DFT results

We ran r2SCAN on the (130) surface of Pt3Ge2 in Cmcm (slab: large) and found that its r²SCAN adsorption energy of CO is -1.359 eV.
Experimentally, PbBi2Se4 (R-3m) has a band gap of 0.32 eV. When PbBi<sub>2</sub>Se<sub>4</sub> (lead bismuth selenide) in R-3m, #166 is calculated with HSE06+D3, the computed E<sub>g</sub> (direct) is 0.70 eV, the computed band-gap energy (incl. SOC) is 0.00 eV, the D<sub>calc</sub> is 8.12 g cm⁻³ and the signed distance to the hull of all other phases (positive above) is 1 meV atom⁻¹.
We ran r2SCAN on the (10-12) surface plane of MgNbN<sub>2</sub> (magnesium niobium nitride) in P6<sub>3</sub>/mmc, #194 and found that its surface formation energy is 2.0 J m-2.
We ran r2SCAN on the (110) surface plane of SrInAlTe<sub>4</sub> (strontium indium aluminum telluride) in P4/nbm, #125 and found that its surface formation energy is 0.3 J m-2.
When the (111) surface plane of Sr<sub>3</sub>P<sub>4</sub> (strontium phosphide) in Fdd2, #43 is calculated with r2SCAN+rVV10, the surface formation energy is 0.8 J m-2.
When the (120) surface of MgZnO2 in Pna21 is calculated with the study of adsorption in HSE06+D4 (starting from r2SCAN's structures) (remark: at this coverage), the hydrogen adsorption energy E<sub>ads</sub> at the HSE06-D4 level is 0.498 eV.
We ran RPBE on the (001) surface plane of TaNbSe (tantalum niobium selenide) in P4/nmm, #129 and found that its E<sub>ads</sub>(H) from RPBE is 0.54 eV.
We ran r2SCAN on Na2AuAs in Cmcm and found that its formation enthalpy is -0.6 eV atom⁻¹.
We ran r2SCAN on intermetallic Zr<sub>2</sub>TiRh<sub>3</sub> in P4/mmm, #123 and found that its D<sub>calc</sub> is 8.99 g cm⁻³, its signed distance to the hull of all other phases (positive above) is 90 meV atom⁻¹, its cohesive energy per atom is 6.19 eV atom⁻¹ and its density of states at the Fermi level is 0.93 per eV per atom.
When CdS2O7 in P21/c is calculated with r2SCAN, the bulk modulus K is 21 GPa.
When aluminum monosulfide in R3m, #160 is calculated with the study of doping limits (r2SCAN+rVV10, against HSE06's band edges), the n-type dopability limit below the conduction-band minimum (CBM) is -0.87 eV and the Fermi-level limit for hole doping, measured upward from the top of the valence band is 0.07 eV.
We ran HSEsol on Rb16K7BaRh8Cl48 in Cm and found that its D<sub>calc</sub> is 2.76 g cm⁻³ and its signed distance to the hull of all other phases (positive above) is 22 meV atom⁻¹.
We ran DD-r2SCANH with spin-orbit coupling on Sr<sub>5</sub>Ga<sub>6</sub>O<sub>14</sub> (strontium gallium oxide) in P2<sub>1</sub>/c, #14 and found that its offset of the lowest direct gap above the band gap computed with DD-r²SCANH is 0.00 eV.
We ran r2SCAN on the (021) surface of Fe2Pt3Al in Cmmm and found that its work function is 4.3 eV.
When the strontium bromide iodide (001) surface in Pnma, #62 is calculated with r2SCAN+rVV10, the ionization potential is 6.6 eV.
When the (110) surface plane of kanonaite (MnAlSiO<sub>5</sub>) is calculated with r2SCAN, the surface formation energy is 0.7 J m-2.